DFT results

Q: What does r2SCAN+rVV10 with independent particles and HSE06's gap, where absorption reaches 1 per μm give for AgI2 in R-3m?
A: The absorption onset (α = 1 μm⁻¹) is 2.56 eV.

Q: What does r2SCAN+rVV10 give for GaPSeS3 in P1?
A: The D_calc is 3.32 g/cc, the formation energy with respect to competing phases is 3 meV/atom and the energy of cohesion is 3.56 eV per atom.

Q: What does G0W0@r2SCAN give for Zn2GeSiAs4 in P2221 (start: r²SCAN)?
A: The lowest direct Eg^QP (G0W0 from r2SCAN) is 1.57 eV and the ΔEg (direct minus fundamental, G0W0 from r²SCAN) is 0.00 eV.

Task: estimate the r2SCAN meta-GGA result for TiAu2Cd in Fm-3m.
Answer: net spin moment 0.00 μB per atom

Q: What does HSE06 hybrid DFT give for Li2TlSb in Fm-3m?
A: The net spin moment is 0.00 μB per atom.

Task: estimate the r2SCAN+rVV10 result for CsSnH3 in Cm.
Answer: average volume per atom 24.4 Å^3/atom

Task: estimate the r2SCAN meta-GGA result for HfTiSi2 in Amm2.
Answer: E_form -0.80 eV per atom

Task: estimate the r2SCAN meta-GGA result for MgBe2As2 in P-3m1.
Answer: D_calc 4.02 g/cc, formation energy with respect to competing phases -64 meV/atom and energy of cohesion 3.45 eV per atom